Calculated properties

a single Ag adatom on monolayer WS2 | r2SCAN+rVV10 | d(ad–S), shortest, most stable site 2.77 Å | z_ad − z_top(clean) at the lowest-energy site 2.10 Å | Bader charge in the ground-state adsorption site 0.20 e | absolute Hirshfeld spin moment of the adatom at its most stable site 0.53 Bohr magnetons